Calculated properties

transition-state theory on optB88-vdW//r2SCAN+rVV10 run on amorphous HfO2 with 6.7 OH per nm², carrying the product of Ru(tmm)(CO)3 → Ru(tmm)(CO)2* + CO, H2 adsorbed, 1.19 nm² of surface per supercell (remark: not checked against measurements; one patch of a glass that a learned potential made) finished: Arrhenius activation energy of molecular desorption (250 °C) = 0.07 eV, log10 of the rate constant of molecular desorption in s⁻¹ (150 °C) = 12.2, log10 of the rate constant of molecular desorption in s⁻¹ (250 °C) = 12.4, log10 of the rate constant of molecular desorption in s⁻¹ (350 °C) = 12.5, log10 of the rate constant of molecular desorption in s⁻¹ (450 °C) = 12.5